DFT results

* Zr5TiC6 (space group P-1): BEEF-vdW DOS near E_F (about ±0.4 eV) 0.160 states/eV per atom